First-principles data

r2SCAN + spin-orbit coupling gives TlScSe2 (R-3m) (remark: The undoped crystal's own electrons and holes change the coefficient by 10 μV/K or more up to 10¹⁸ per cm³ at 900 K, and the second set's often at heavier doping and lower temperature too. Those values hang on the gap, and on giving electrons and holes the same relaxation time. r2SCAN usually makes a gap too narrow. HSE06 gives these bands a gap of 0.88 eV) a undoped conductivity over relaxation time (a, 600 K) of 0.0060 ×10¹⁸ per Ω m s, a undoped conductivity over relaxation time (a, 900 K) of 0.11 ×10¹⁸ per Ω m s, a undoped conductivity over relaxation time (c, 600 K) of 0.014 ×10¹⁸ per Ω m s and a undoped conductivity over relaxation time (c, 900 K) of 0.26 ×10¹⁸ per Ω m s. HSE06 + spin-orbit coupling predicts that CuCdAlTe3 (Cm) has a undoped conductivity over relaxation time (900 K) of 0.00086 ×10¹⁸ per Ω m s. r2SCAN + spin-orbit coupling gives ThPSe (P4/nmm) (remark: The undoped crystal's own electrons and holes change the coefficient by 10 μV/K or more up to 10²⁰ per cm³ at 300 K, up to 10²¹ at 600 K and up to 10²¹ at 900 K, and the second set's often at heavier doping and lower temperature too. Those values hang on the overlap, and on giving electrons and holes the same relaxation time. r2SCAN can close a real gap) a undoped conductivity over relaxation time (300 K) of 420 ×10¹⁸ per Ω m s, a undoped conductivity over relaxation time (600 K) of 420 ×10¹⁸ per Ω m s and a undoped conductivity over relaxation time (900 K) of 420 ×10¹⁸ per Ω m s. r2SCAN + spin-orbit coupling predicts that CuGaO2 (Pna21) (remark: The undoped crystal's own electrons and holes change the coefficient by 10 μV/K or more up to 10²⁰ per cm³ at 600 K and up to 10²¹ at 900 K, and the second set's often at heavier doping and lower temperature too. Those values, of which some even have their sign reversed, hang on the gap, and on giving electrons and holes the same relaxation time. r2SCAN usually makes a gap too narrow. HSE06 gives these bands a gap of 1.53 eV; The holes are so heavy that they may hop rather than move in bands, which the calculation assumes) has a undoped conductivity over relaxation time (300 K) of 0.00038 ×10¹⁸ per Ω m s, a undoped conductivity over relaxation time (600 K) of 0.15 ×10¹⁸ per Ω m s and a undoped conductivity over relaxation time (900 K) of 1.3 ×10¹⁸ per Ω m s. r2SCAN + spin-orbit coupling predicts that CaBi3O6 (R-3) (remark: The undoped crystal's own electrons and holes change the coefficient by 10 μV/K or more up to 10²¹ per cm³ at 300 K, up to 10²¹ at 600 K and up to 10²¹ at 900 K, and the second set's often at heavier doping and lower temperature too. Those values hang on the overlap, and on giving electrons and holes the same relaxation time. r2SCAN can close a real gap. HSE06 gives these bands no gap) has a undoped conductivity over relaxation time (300 K) of 150 ×10¹⁸ per Ω m s, a undoped conductivity over relaxation time (600 K) of 140 ×10¹⁸ per Ω m s and a undoped conductivity over relaxation time (900 K) of 140 ×10¹⁸ per Ω m s. HSE06 + spin-orbit coupling predicts that BaAg2GeSeS3 (P1) has a undoped conductivity over relaxation time (900 K) of 0.00043 ×10¹⁸ per Ω m s. r2SCAN + spin-orbit coupling predicts that Ba2Ag2HfSe5 (C2/m) (remark: The undoped crystal's own electrons and holes change the coefficient by 10 μV/K or more up to 10¹⁸ per cm³ at 600 K and up to 10¹⁹ at 900 K, and the second set's often at heavier doping and lower temperature too. Those values, of which some even have their sign reversed, hang on the gap, and on giving electrons and holes the same relaxation time. r2SCAN usually makes a gap too narrow. HSE06 gives these bands a gap of 0.85 eV) has a undoped conductivity over relaxation time (best conducting, 300 K) of 0.00061 ×10¹⁸ per Ω m s, a undoped conductivity over relaxation time (best conducting, 600 K) of 0.12 ×10¹⁸ per Ω m s, a undoped conductivity over relaxation time (best conducting, 900 K) of 0.88 ×10¹⁸ per Ω m s, a undoped conductivity over relaxation time (second, 300 K) of 0.00019 ×10¹⁸ per Ω m s, a undoped conductivity over relaxation time (second, 600 K) of 0.033 ×10¹⁸ per Ω m s and a undoped conductivity over relaxation time (second, 900 K) of 0.22 ×10¹⁸ per Ω m s. r2SCAN + spin-orbit coupling gives In2SeS (R3m) (remark: The undoped crystal's own electrons and holes change the coefficient by 10 μV/K or more up to 10¹⁸ per cm³ at 300 K, up to 10¹⁹ at 600 K and up to 10²⁰ at 900 K, and the second set's often at heavier doping and lower temperature too. Those values, of which some even have their sign reversed, hang on the gap, and on giving electrons and holes the same relaxation time. r2SCAN usually makes a gap too narrow. HSE06 gives these bands a gap of 0.49 eV) a undoped conductivity over relaxation time (a, 300 K) of 0.013 ×10¹⁸ per Ω m s, a undoped conductivity over relaxation time (a, 600 K) of 0.52 ×10¹⁸ per Ω m s, a undoped conductivity over relaxation time (a, 900 K) of 2.4 ×10¹⁸ per Ω m s, a undoped conductivity over relaxation time (c, 300 K) of 0.034 ×10¹⁸ per Ω m s, a undoped conductivity over relaxation time (c, 600 K) of 1.2 ×10¹⁸ per Ω m s and a undoped conductivity over relaxation time (c, 900 K) of 4.9 ×10¹⁸ per Ω m s.